Task: estimate the SCAN result for scheelite-type GeO4Zr (remark: doubtful).
Answer: directional harmonic mean hole mass ⟨1/mh*⟩⁻¹ 1.472 mₑ

Q: What does mBJ give for zinc blende Si0.5Ge0.5 (space group #216) (P = 2 GPa)?
A: The directional harmonic mean hole mass ⟨1/mh*⟩⁻¹ is 0.195 mₑ.

Q: What does SCAN give for rock salt BrNa (space group #225) (-1.5% biaxial (110) strain at constant perpendicular cell length)?
A: The directional harmonic mean hole mass ⟨1/mh*⟩⁻¹ is 1.093 mₑ, the strain energy Es is 2.293 meV per atom and the avg. in-plane stress (+ = tension) is -0.909 GPa.

Q: What does GGA-PBEsol give for cubic antiperovskite Ca3NSb (under uniaxial strain of +1.6% in the [001] direction)?
A: The directional harmonic mean hole mass ⟨1/mh*⟩⁻¹ is 0.147 mₑ, the shear modulus (VRH average) is 51.98 GPa, the modulus of elasticity (Hill average) is 120.8 GPa, the strain energy Es is 2.127 meV per atom and the longitudinal stress in uniaxial tension (+) or compression (−) is 1.893 GPa.

Q: What does r2SCAN meta-GGA give for wurtzite ZnO (space group P63mc)?
A: The directional harmonic mean hole mass ⟨1/mh*⟩⁻¹ is 0.560 mₑ.
As measured, ZnO (P63mc) has a hole mass of 0.6 m_e (wurtzite, 298 K).

Q: What does r2SCAN meta-GGA give for AlAs2B (space group #115) (+2% biaxial (001) strain at constant perpendicular cell length)?
A: The directional harmonic mean hole mass ⟨1/mh*⟩⁻¹ is 0.223 mₑ, the strain energy Es is 9.297 meV per atom and the avg. in-plane stress (+ = tension) is 4.048 GPa.

Q: What does DFT-LDA give for cubic CaF2?
A: The directional harmonic mean hole mass ⟨1/mh*⟩⁻¹ is 1.805 mₑ.

Task: estimate the PBE+D3 result for GaAl3Sb4 (space group I-42m).
Answer: directional harmonic mean hole mass ⟨1/mh*⟩⁻¹ 0.134 mₑ

Task: estimate the r2SCAN+rVV10 result for Cl6Cs2Ge (space group #225) (remark: doubtful).
Answer: directional harmonic mean hole mass ⟨1/mh*⟩⁻¹ 1.805 mₑ

Q: What does r2SCAN+D3(BJ) give for cubic BaSnO3 (space group Pm-3m) (at 20 GPa) (remark: doubtful)?
A: The directional harmonic mean hole mass ⟨1/mh*⟩⁻¹ is 0.954 mₑ.

Q: What does LAK give for wurtzite AlN (space group P63mc) (+1% biaxial strain in the (0001) plane)?
A: The directional harmonic mean hole mass ⟨1/mh*⟩⁻¹ is 0.698 mₑ, the strain energy Es is 2.962 meV per atom and the avg. in-plane stress (+ = tension) is 4.822 GPa.

Q: What does GGA-PBEsol give for ordered Mg0.75Zn0.25O (space group #221) ((001) in-plane biaxial strain of -3%) (remark: doubtful)?
A: The directional harmonic mean hole mass ⟨1/mh*⟩⁻¹ is 0.838 mₑ.

Task: estimate the GGA-PBEsol result for ordered In0.5Sc0.5N (space group #160) (remark: doubtful).
Answer: directional harmonic mean hole mass ⟨1/mh*⟩⁻¹ 0.937 mₑ

Task: estimate the PBE+D3(BJ) result for rock-salt SrS (space group Fm-3m) (-1.5% biaxial strain in the (001) plane).
Answer: directional harmonic mean hole mass ⟨1/mh*⟩⁻¹ 0.522 mₑ, strain energy Es 5.964 meV per atom and avg. in-plane stress (+ = tension) -2.262 GPa

Task: estimate the GGA-PBE result for wurtzite BN.
Answer: directional harmonic mean hole mass ⟨1/mh*⟩⁻¹ 0.698 mₑ

Q: What does GGA-PBE give for MgZnSe2 (space group R-3m) (remark: doubtful)?
A: The directional harmonic mean hole mass ⟨1/mh*⟩⁻¹ is 0.581 mₑ.